Within ωB97X-D3(BJ), the transition state of the gas-phase protolysis Pt(MeCp)(CH3)2I + HI → Pt(MeCp)(CH3)I2 + CH4 (singlet path, step 2 of 2) is found to have a magnitude of the imaginary wavenumber of 73 cm-1, a length of the additional Pt-H bond between the two reactants of 1.99 angstrom, a Mayer bond order of the additional Pt–H bond between the two reactants of 0.19 and a q_Hirshfeld (first reactant fragment) of 0.62 e.
the transition state of the gas-phase protolysis Pt(MeCp)(CH3)3 + CH3SH → Pt(CH3S)(MeCp)(CH3)2 + CH4 (singlet path) was studied in ωB97X-D3(BJ), where its magnitude of the imaginary wavenumber equals 1229 cm-1, its length of the additional Pt-H bond between the two reactants equals 1.86 angstrom, its Mayer bond order of the additional Pt–H bond between the two reactants equals 0.14 and its q_Hirshfeld (first reactant fragment) equals 0.07 e.
Within ωB97X-D3(BJ), the transition state of the gas-phase reaction Hf(CH3)2Cp2 + HOSiH2OSiH2OH → Hf(OSiH2OSiH2OH)(CH3)2Cp + CpH (singlet path, step 1 of 2; path: direct proton transfer from the second OH; second reactant: a molecular model of a pair of neighbouring silanols; surface modeled: silica) is found to have a magnitude of the imaginary wavenumber of 1278 cm-1, a length of the additional Hf-O bond between the two reactants of 2.16 angstrom, a Mayer bond order of the additional Hf–O bond between the two reactants of 0.55 and a q_Hirshfeld (first reactant fragment) of -0.02 e.
the transition state of the gas-phase ligand exchange Ru(C2H5)Cp(CO)2 + SiH2I2 → RuCpI(CO)2 + SiH2ICH2CH3 (singlet path) was studied in ωB97X-D3(BJ), where its magnitude of the imaginary wavenumber equals 93 cm-1 and its q_Hirshfeld (first reactant fragment) equals 0.49 e.
Within ωB97X-D3(BJ), the transition state of the gas-phase protolysis Ga(CH3)3 + PH3 → Ga(CH3)2(PH2) + CH4 (singlet path) is found to have a magnitude of the imaginary wavenumber of 1343 cm-1, a length of the additional Ga-H bond between the two reactants of 1.73 angstrom, a Mayer bond order of the additional Ga–H bond between the two reactants of 0.22 and a q_Hirshfeld (first reactant fragment) of 0.03 e.
Within ωB97X-D3(BJ), the transition state of the gas-phase protolysis W(CH3O)F5 + CH3OH → W(CH3O)2F4 + HF (singlet path) is found to have a magnitude of the imaginary wavenumber of 242 cm-1 and a q_Hirshfeld (first reactant fragment) of -0.05 e.
the transition state of the gas-phase abstraction Cu(acac)2 + O → Cu(CH3C(O)CHC(CH2)O)(acac) + OH (doublet path; acac: acetylacetonate) was studied in ωB97X-D3(BJ), where its magnitude of the imaginary wavenumber equals 1836 cm-1, its length of the additional Cu-O bond between the two reactants equals 1.80 angstrom, its Mayer bond order of the additional Cu–O bond between the two reactants equals 0.93, its q_Hirshfeld (first reactant fragment) equals 0.30 e and its net spin population (α − β) on the first reactant moiety equals 0.32.
Within ωB97X-D3(BJ), the gas-phase insertion TS for CuI + SiF2 → Cu(SiF2I) (singlet path) is found to have a magnitude of the imaginary wavenumber of 78 cm-1 and a q_Hirshfeld (first reactant fragment) of 0.18 e.
the transition state of the gas-phase abstraction Sc(acac)3 + H → Sc(CH3C(O)CHC(CH2)O)(acac)2 + H2 (doublet path; acac: acetylacetonate) was studied in ωB97X-D3(BJ), where its magnitude of the imaginary wavenumber equals 1490 cm-1, its q_Hirshfeld (first reactant fragment) equals 0.00 e and its net spin population (α − β) on the first reactant moiety equals 0.55.
Within ωB97X-D3(BJ), the first-order saddle point along the gas-phase oxidative-addition pathway from IrCl3 + N2H4 to Ir(NH2)2Cl3 (singlet path, step 2 of 2) is found to have a magnitude of the imaginary wavenumber of 60 cm-1 and a q_Hirshfeld (first reactant fragment) of -0.46 e.
the transition state of the gas-phase silylation Ni(dmap)2 + SiH2Cl2 → Ni(SiHCl2)(dmap) + Hdmap (triplet path, step 2 of 2; Hdmap: 1-dimethylamino-2-propanol, dmap: 1-dimethylamino-2-propoxide) was studied in ωB97X-D3(BJ), where its magnitude of the imaginary wavenumber equals 124 cm-1, its length of the additional Ni-Cl bond between the two reactants equals 2.71 angstrom, its Mayer bond order of the additional Ni–Cl bond between the two reactants equals 0.23, its q_Hirshfeld (first reactant fragment) equals 0.32 e and its net spin population (α − β) on the first reactant moiety equals 1.98.
the transition state for the protolysis reaction HfCl4 + CH3C(O)OH → Hf(CH3C(O)O)Cl3 + HCl in the gas phase (singlet path) was studied in ωB97X-D3(BJ), where its magnitude of the imaginary wavenumber equals 669 cm-1 and its q_Hirshfeld (first reactant fragment) equals -0.10 e.